Computed values

## CuGaW2O8 (P2, monoclinic), neutral missing W atom (6-fold site), relative to the pure elements, supercell of 24 atoms
r²SCAN results
remark: doubtful: it includes the strain energy of another functional's geometry
ΔEf: 12.26 eV

## HfZrTiN3 (P3m1, trigonal), neutral missing N atom (next to 3 Hf and 3 Ti), relative to the pure elements, supercell of 24 atoms
r²SCAN results
remark: doubtful: it includes the strain energy of another functional's geometry
ΔEf: 3.53 eV